DFT results

crystal & symmetry & theory & theoretical smallest direct band-gap energy E_g,dir [eV] & theoretical band gap with SOC [eV] \\
\hline
La2GeB2O8 & Pbcn & HSE06 & 6.48 & 6.46 \\